reaction Al(acac)I* → Al(acac)* + I* on Al/Cu-terminated η2-CuAl(001) (axes b < c < a), acac: acetylacetonate by optB88-vdW//rev-vdW-DF2 (remark: the same calculation in rev-vdW-DF2 missed its lab check) => activation energy from the adsorbed reactant 0.43 eV
HfO₂ in Pca2₁, Ta-H pair (Ta_Hf–Hᵢ), charge -1, spin 1/2, about C1 symmetry, nucleus: O with 3 Hf at 2.05 to 2.14 Å and 1 Ta at 2.73 Å, 2.73 Å from the atom with the most spin by r2SCAN on HSE06 geometries (remark: the electron may be partly the host's own) => ¹⁷O quadrupole coupling constant -1.22 MHz, Voronoi atomic spin population ρ 0.011 electrons
rhombohedral YOF, As-on-F substitution (As_F) by r2SCAN with HSE06 band edges => q_max (stable charge states) 6 e
aluminum-doped ZnSe (F-43m) with a dopant concentration of 6.9×10²⁰ atoms/cm³ (3.12% of the zinc replaced), without spin-orbit coupling, periodic arrangement of neutral dopant atoms, undoped bulk r2SCAN cell dimensions by HSE06 on r2SCAN geometries (remark: not checked against measurements) => band velocity at the Fermi surface normalized to the undoped band's (corrected for the dopant array's band folding) 1, spectral weight retained by the unfolded band at EF 97 %, site-projected band weight on Al (Fermi surface) 3.0 %, pre-doping band weight on the replaced atom at EF 1.4 %
oxygen vacancy (V_O) close to the interface of ZnO(112̄0) with amorphous Al₂O₃, 2.3 Å into the ZnO from interface 1, total charge 0, reaction: the O vacancy + H2 → 2 H on its cations by RPBE (remark: one path at one site in one model; not checked against measurements) => initial-state energy, EIS, with the lone neutral site and H₂ in the gas phase as the energy zero 2.31 eV, energy change from the isolated neutral site and gaseous H₂ to the final state 1.46 eV
elementary step BN(C(CH₃)(NCH₃))(CH₃)* → B* + Me-amd* over Co(0001), Me-amd: N,N'-dimethylacetamidinate by RPBE//rev-vdW-DF2 (remark: not checked against measurements) => reaction energy for separately adsorbed reactants and products 1.65 eV
(100)-oriented TiN with 22.4 × 10¹⁴ hydrogen atoms/cm² added to its bare surface, recoil ejection of NH3 from the surface, 0.71 nm² cell, 0 K, one simulation of a 1.163 eV kick along the outward normal to the whole NH₃ unit, which is anchored by 1 N-Ti bond and whose N sits 0.64 Å below the top atom by r2SCAN molecular dynamics (remark: may be off, as the trajectory didn't conserve energy well) => largest force drawing NH₃ back toward the surface 0.93 eV/Å, outward z-displacement of NH₃ at the point of maximum force 0.36 angstrom, NH₃ desorption angle, measured from the normal as it comes clear 13 degrees, lateral kinetic energy of NH₃ as it clears the surface 0.01 eV, internal (rotational + vibrational) kinetic energy of the ejected NH₃ as it comes clear 0.07 eV, Ek(slab) when the NH₃ gets clear of the surface 0.06 eV
layer of N atoms adsorbed on the (110) surface of Al₃Ta terminated by Al, N areal density 4.3 atoms nm⁻² by BEEF-vdW on rescaled rev-vdW-DF2 geometries (remark: the same calculation in rev-vdW-DF2 missed its lab check on pure metals) => layer adsorption energy per N atom, referenced to NH₃(g) minus 3/2 H₂(g), exothermic negative 0.16 eV
In-Zn-O in the amorphous phase (In:Zn at. ratio 2:1), O atom (neighbours Zn at 2.07 Å (which has 4 O), In at 2.10 Å (3 O), In at 2.13 Å (5 O), In at 2.27 Å (6 O); 4.04 Å from the defect) at an O vacancy holding one H (charge 0; as H on metal; the missing O was bonded to 3 In; nearest metals In at 2.1 Å, In at 2.2 Å, In at 2.8 Å, In at 2.9 Å and In at 3.5 Å) by LAK on r2SCAN geometries (remark: not checked against measurements; a learned potential made the glass; the structure isn't a minimum in HSE06; this form is never the stable one in HSE06) => one-third of the trace of the ¹⁷O hyperfine tensor -65.0 MHz, smallest-magnitude ¹⁷O A-tensor principal component -47.0 MHz, principal value of A(¹⁷O) with the second-largest magnitude -47.0 MHz, principal value of A(¹⁷O) with the largest magnitude -99.0 MHz
HCO on Rh(211) in the presence of preadsorbed EtCp (1.7 ligands/nm²), in-plane cell area 1.78 nm² by r2SCAN+rVV10//rev-vdW-DF2 (remark: the same calculation in rev-vdW-DF2 missed its lab check on clean surfaces; the slab's lower magnetic state isn't used; the clean surface's cell may differ in width) => adsorption energy penalty vs. the clean surface (positive = weaker binding) 0.12 eV
4H-SiC in P6₃mc, Ir-on-Si substitution (Ir_Si), 4H polytype, charge -2, spin 3/2, on the hexagonal site of Si, about C3v symmetry, nucleus: Si with 4 C at 1.83 to 1.90 Å, 3.09 Å from the atom with the most spin, mean of 3 alike by PBEsol on HSE06 geometries => Voronoi atomic spin population ρ 0.028 electrons
C in Fd3̄m, Sn-H pair (Sn_C–Hᵢ), lowest-energy configuration for each charge state by HSE06 (remark: the pair may not be bound) => (0/−) level relative to the valence band maximum 3.79 eV, pressure coefficient of ε(0/-1) − EV 3 meV/GPa, rate of change with pressure of EC − ET for the (0/-1) level 3 meV/GPa
ZnS in F4̄3m, sheared along [112̄] on (111), cell otherwise free to relax by PBEsol (remark: the same calculation in r2SCAN missed its lab check; another distortion may set in much earlier) => ideal shear strength (first maximum of the true stress) 5.50 GPa
amorphous oxide with a metal composition of In:Ga:Zn = 2:1:3, O atom (bonded to 1 In and 3 Zn; to 4 Zn without the defect; 2.71 Å from the defect) at an O vacancy holding one H (charge +1; as H on metal; the missing O was bonded to 1 Ga and 2 Zn; nearest metals Ga at 1.8 Å, Zn at 1.9 Å, Zn at 2.1 Å, Zn at 2.9 Å and Ga at 3.3 Å) by r²SCAN (remark: not checked against measurements; a learned potential made the glass; without the cell's charged background, about 0.2 eV higher per unit of positive charge; with the core hole its sign may differ) => initial-state chemical shift of the O 1s binding energy from its mean in the defect-free film -0.07 eV, O 1s binding energy shift in the initial-state approximation, relative to the same atom without the defect 0.19 eV
amorphous In-Ga-Zn oxide (In:Ga:Zn = 5:1:6), Zn atom (bonded to 4 O; 3.57 Å from the defect) at an O vacancy holding two H (charge 0; as one H on metal and a hydroxyl; the missing O was bonded to 2 In and 1 Ga; nearest metals Ga at 1.9 Å, In at 2.3 Å, In at 2.5 Å, Zn at 3.2 Å and Zn at 3.8 Å) by r²SCAN (remark: not checked against measurements; a learned potential made the glass; it may ionize in a larger cell; with the core hole its sign may differ) => initial-state chemical shift of the Zn 1s binding energy from its mean in the defect-free film 0.14 eV, Zn 1s binding energy shift in the initial-state approximation, relative to the same atom without the defect 0.05 eV
bare (110) surface of rutile SnO₂, etch step *SnF2 + HF(g) → *SnF2-F + H (on 1 O) (HF splitting its H-F bond; once the site has reacted with 2 HF), simulation cell of 1.29 nm² by r2SCAN+rVV10 (remark: sensitive to the slab's thickness) => E_HOMO − E_vac of the slab before reaction -7.86 eV, pre-reaction lowest unoccupied energy level of the slab with respect to vacuum -6.43 eV, vacuum-referenced energy of the slab's highest occupied state after reaction and desorption of any volatile product -7.77 eV, lowest unoccupied energy level of the slab relative to vacuum after the reaction step and removal of any gaseous product -6.55 eV
gas-phase reaction RuOF₄ + HN(CH₃)₂ → RuO(N(CH₃)₂)F₃ + HF by PW6B95-D3(BJ)//ωB97X-D3(BJ) (remark: the same calculation in ωB97M-V missed its lab check on transition metals' reaction enthalpies) => ΔH_rxn at 298 K -112.3 kJ mol⁻¹
ZrSi₂ in Cmcm, C49 structure with c < a < b, shearing of (100) planes toward [001], other stresses fully relaxed by r²SCAN (remark: past the first instability in r2SCAN) => Cauchy shear stress at 14% shear strain 14.7 GPa, Cauchy shear stress at 17.5% shear strain 16.7 GPa, Cauchy shear stress at 21% shear strain 17.9 GPa, Cauchy shear stress at 24.5% shear strain 18.2 GPa, Cauchy shear stress at 28% shear strain 17.7 GPa
Ga-Zn-O in the amorphous phase (Ga:Zn at. ratio 5:1), Ga atom (neighbours O at 1.88, 1.88 and 1.94 Å; H at 1.61 and 2.03 Å; nearest metal Ga at 3.00 Å; 1.61 Å from the defect) at an O vacancy holding two H (charge +1; as two H on metals; the missing O was bonded to 2 Ga and 1 Zn; nearest metals Ga at 1.8 Å, Ga at 2.2 Å, Zn at 2.3 Å, Ga at 2.9 Å and Ga at 3.2 Å) by LAK on r2SCAN geometries (remark: a learned potential made the glass; the structure isn't a minimum in HSE06; the isotropic part lacks core polarization; this form is never the stable one in HSE06) => isotropic hyperfine coupling a_iso of gallium-69 -200 MHz, ⁶⁹Ga hyperfine tensor eigenvalue closest to zero -173 MHz, principal ⁶⁹Ga HFCC (middle in magnitude) -210 MHz, ⁶⁹Ga HFC tensor principal value of greatest magnitude -218 MHz
SiH₂I₂ adsorbate on delta-Ni₂Si(100) indexed with b < a < c, Ni termination, precovered with CH₂CHCH₂ at 2.9 nm⁻², in-plane cell area 1.05 nm² by rev-vdW-DF2 (remark: the layer rearranges into a higher form than its reference, and a lower one may exist; it may split as it lands) => shortest Si–Ni bond length between adsorbate and surface 2.20 angstrom, shortest H–Ni bond length between adsorbate and surface 1.57 angstrom, shortest I–Ni bond length between adsorbate and surface 2.56 angstrom, longest intra-adsorbate I-Si bond length 2.63 angstrom, longest intra-adsorbate Si-H bond length 1.78 angstrom
amorphous oxide with a metal composition of In:Ga:Zn = 1:1:2, Ga atom (with a share of the trapped electrons; neighbours O at 1.87, 1.89 and 1.94 Å; nearest metal Zn at 2.34 Å; 2.52 Å from the defect) at interstitial H (charge -1; as a hydroxyl; nearest metals Ga at 2.3 Å, Zn at 2.5 Å, Ga at 2.5 Å, Ga at 2.8 Å and Zn at 3.0 Å) by LAK on r2SCAN geometries (remark: such values missed their lab check; a learned potential made the glass; metals trap two of the electrons, and in HSE06 such forms are almost never as stable as charge +1; includes a lasting rearrangement of the glass) => ⁷¹Ga NMR quadrupolar coupling parameter C_Q -23.2 MHz, electric-field-gradient (EFG) asymmetry η 0.61
In-Ga-O in the amorphous phase (In:Ga at. ratio 2:1), O atom (neighbours Ga at 1.85 Å (which has 5 O), Ga at 1.96 Å (5 O), In at 2.08 Å (5 O)), pristine structure from quench run 5 by r²SCAN (remark: not checked against measurements; a learned potential made the glass) => initial-state chemical shift of the O 1s binding energy from its mean in the defect-free film 0.00 eV
substitutional S at the Ru site 4.2 Å below the Al/Ru-terminated RuAl(110) surface by rev-vdW-DF2 (remark: this method missed its lab check on pure metals) => S-for-Ru substitutional energy with μ(S) = E(H₂S, gas) − E(H₂, gas) and μ(Ru) = E(solid Ru) per atom 1.23 eV
clean GaAs(110) slab, F atom (bonded to W; one of 6 alike) of intact adsorbed WF6, adsorbate coverage of 0.74 per nm² by r2SCAN on r2SCAN+rVV10 geometries (remark: less sure, as electrons probably drifted into a level that the hole pulls down) => QTAIM charge of F in the presence of the core hole, including the hole's charge -0.02 e, adsorbate's uptake of Bader electrons in response to core ionisation (overstates the charge transfer) 0.29
Si–N bond cleavage by aqueous HF₂⁻ in the silicon nitride cluster model SiF₃-N(SiH₃)₂, 2 additional explicit water molecules, 1 M etchant, associative mechanism by B3LYP-D4/C-PCM (remark: this method missed its lab check; ωB97M-V's Si-N barriers are far below those from measured etch rates) => increase in Gibbs energy at 25 °C across the pair of points setting the barrier in ωB97M-V 49.1 kJ mol⁻¹
cyclo[CH(SiCl₃)CHCHCHCH](ad) → C5H5(ad) + SiCl₃(ad) reaction on the Si termination of HfSi(210) (unit cell with b < c < a) by harmonic transition-state theory on rev-vdW-DF2 (remark: this method missed its lab check on barriers) => log10 of the forward rate coefficient in s⁻¹ at 200 °C 8.1, log10 of the forward rate coefficient in s⁻¹ at 300 °C 8.9, log10 of the forward rate coefficient in s⁻¹ at 400 °C 9.4, base-10 logarithm of the per-site reverse rate constant in s⁻¹ at 300 °C and unit coverages -9.4, log10 of the reaction probability per gas-surface collision at 300 °C 0.0
(111) face of bare iridium, ordered monolayer of the carboxylic acid C7H5F9O2 (R-COOH → RCOO* + ½ H2, R = 1H,1H,2H,2H-perfluorohexyl), 1-molecule cell, 2.62 molecules/nm² by rev-vdW-DF2 (remark: not checked against measurements) => surface work function prior to functionalisation 5.79 eV
In-Ga-O in the amorphous phase (In:Ga at. ratio 1:5), O atom (bonded to 1 In and 3 Ga; 3.89 Å from the defect) at an O vacancy (charge 0; the missing O was bonded to 1 In and 2 Ga; nearest metals In at 1.8 Å, Ga at 1.8 Å, Ga at 3.0 Å, Ga at 3.1 Å and Ga at 3.5 Å) by LAK on r2SCAN geometries (remark: such values missed their lab check; a learned potential made the glass) => C_Q(¹⁷O) -2.31 MHz
corundum (Al₂O₃), C-Zr pair (C_O–Zr_Al), charge 0, spin 1/2, about C1 symmetry, nucleus: Al with 6 O at 1.85 to 1.98 Å, 4.56 Å from the atom with the most spin by DD-PBE0 on HSE06 geometries => ²⁷Al CQ 2.20 MHz, Voronoi atomic spin population ρ 0.003 electrons
argon impurity at the CSL Σ3 (111)[11̄0] symmetric tilt boundary in face-centred cubic copper, Γ = 1/0.66 atoms/nm² by RPBE (remark: the same calculation in r2SCAN missed its lab check) => minimum segregation energy over all sites, relative to a substitutional site in bulk Cu (negative if bound) 0.05 eV
gaseous MoOClI, name: chloroiodooxomolybdenum by G0W0@ωB97X-D3(BJ)//ωB97X-D3(BJ) (remark: not checked against measurements) => binding energy of occupied level 13, counted from the highest, with levels of like energy grouped 14.5 eV, binding energy of occupied level 14, counted from the highest, with levels of like energy grouped 14.8 eV, binding energy of occupied level 15, counted from the highest, with levels of like energy grouped 14.8 eV, binding energy of occupied level 16, counted from the highest, with levels of like energy grouped 21.1 eV, binding energy of occupied level 17, counted from the highest, with levels of like energy grouped 24.8 eV, binding energy of occupied level 18, counted from the highest, with levels of like energy grouped 29.0 eV
adsorbate-free Re(0001), reaction WF6 → WF5* + F* (dissociative adsorption), A = 1.05 nm² per surface cell by r2SCAN+rVV10 (remark: not checked against measurements) => reaction energy relative to the separated reactants -1.71 eV, best-site reaction energy, separated reactants to product (best of the sites found) -1.91 eV